Calculated properties

| crystal | symmetry | functional | result |
|---|---|---|---|
| Bi2Ge2PoTe4 | P3m1 | HSE06 | theoretical least direct gap 0.60 eV |
| rhombohedral VCr$_{4}$Al$_{2}$C$_{3}$ | #166 | r²SCAN | formation energy -0.2 eV per atom |